DFT results

F-transfer step from adsorbed RuF5 to the Ru(0001) surface, RuF5* → RuF4* + F*; optB88-vdW//rev-vdW-DF2 (remark: this method puts whole depositions too far uphill); energy of reaction with all species adsorbed separately -0.43 eV